First-principles data

| formula | symmetry | functional | energy by which the lowest direct gap exceeds the band gap with the DD-r2SCANH functional [eV] |
|---|---|---|---|
| triclinic YBiHf2O8 | P-1 | DD-r²SCANH with spin-orbit coupling | 0.08 |
| orthorhombic CdIn3GeN5 | C2221 | DD-r²SCANH with spin-orbit coupling | 0.00 |
| trigonal CuBeAlSi2S7 | P31 | DD-r²SCANH with spin-orbit coupling | 0.00 |
| Cu2Mg3S4 | R-3m | DD-r²SCANH with spin-orbit coupling | 0.06 |